{"formula": "HfPdCuIn", "sg": "F-43m", "xc": "DFT (PBEsol)", "remark": "without LO-TO splitting", "maximum zone-center phonon frequency (no LO-TO splitting) [cm^-1]": 163}
{"formula": "Ba6MgLi", "sg": "I4/mmm", "xc": "hybrid DFT (HSE06)", "density of electronic states g(E) within roughly 0.2 eV on either side of the Fermi level [states/eV per atom]": 1.149, "GH [GPa]": 7.19, "isotropic Young's modulus in the Voigt–Reuss–Hill (VRH) scheme [GPa]": 17.37, "second-order elastic constant C11 [GPa]": 17.45, "second-order elastic constant C12 [GPa]": 5.61, "second-order elastic constant C13 [GPa]": 6.79}
{"formula": "BaCaPb", "sg": "P4/nmm", "xc": "DFT (PBEsol)", "atomic volume [Å³ per atom]": 38.2}
{"formula": "Hf2NbAl", "sg": "Cmcm", "xc": "PET-OMat-S (machine-learned potential)", "formation enthalpy [eV/atom]": -0.22}
{"formula": "Ti2Se", "sg": "P63/mmc", "xc": "PET-MAD-S 1.6 (machine-learned potential)", "incompressibility [GPa]": 114}
{"formula": "tetrafluoromethane phase II", "case": "at 3 GPa", "xc": "PBEsol+D3(BJ)", "me* [m0]": 1.26}
{"formula": "SnSbSe2", "sg": "P21/m", "case": "-0.5% biaxial strain in the (001) plane", "xc": "DFT (LDA)", "calculated E_gap [eV]": 0.00}
{"formula": "SrCaIr3Rh", "sg": "R3m", "xc": "DFT (PBEsol)", "atomic volume [Å³ per atom]": 18.0}